InGa3BP5 [R3m, no. 160], -1.5% biaxial strain in the (11-20) plane | evGW0@r2SCAN | theoretical Eg 0.92 eV
La4Ir3Zn [Pmm2, no. 25] | GGA-PBEsol | mean atomic volume 23.8 Å3/atom
SiO2 (silicon dioxide) [P2_1/c, no. 14] | GGA-PBEsol | shortest Si–X distance (X in the first shell) 1.605 Å | distance from silicon to the furthest atom in its first coordination sphere 1.625 Å
NaInSbH [P63mc] | PET-MAD-S 1.6 (machine-learned potential) | bulk modulus B0 26 GPa
CoRuNi16 [C2/m, no. 12] | GGA-PBEsol | enthalpy of formation 0.02 eV per atom
NaPb2GaO4 [I-42m, no. 121] | MACE-MPA-0 (machine-learned potential) | mean atomic volume 18.4 Å3/atom
C6H4BrNO [P2_1, no. 4] | rVV10 | theoretical min. direct gap 0.614 eV
Fe8Rh3Pt2Ni3 [Amm2, no. 38] | GGA-PBEsol | magnetic moment 1.54 Bohr magnetons per atom
MoAu4 [C2/m], +2% biaxial strain in the (010) plane, other dimensions held | GGA-PBEsol | average nearest-neighbor distance 2.846 Å | shortest Mo–X distance (X in the first shell) 2.888 Å | distance from molybdenum to the furthest atom in its first coordination sphere 2.894 Å
ordered Hg0.6Zn0.4Se [Cm, no. 8] | HSE06 hybrid DFT | theoretical min. direct gap 0.630 eV
HgZn4SeTe4 [Cm, no. 8], at 1.5 GPa | r2SCAN meta-GGA | me* 0.10 m_e
CsBrCl2 (caesium dichlorobromide) [P6_3/mmc, no. 194], +2% biaxial strain in the (0001) plane | GGA-PBEsol | energy difference ΔE with respect to the unstrained lattice 1.007 meV atom⁻¹ | mean in-plane stress σ∥ (positive = tensile) 0.188 GPa
CdInGaGeN4 [I-4], -1% uniaxial strain along [100] | GGA-PBEsol | mean atomic volume 13.1 Å3/atom
Zr2PdZn [Fm-3m, no. 225] | GGA-PBEsol | electronic density of states near the Fermi level (within about 0.2 eV) 1.379 states/eV per atom | Fermi velocity averaged over the Fermi surface 2.753 10⁵ m/s
NbMo2S4 [C2/m, no. 12] | HSE06 hybrid DFT | theoretical Eg 0.00 eV
MgZn2Cl6 [C2/m, no. 12] | HSE06 hybrid DFT | theoretical min. direct gap 6.076 eV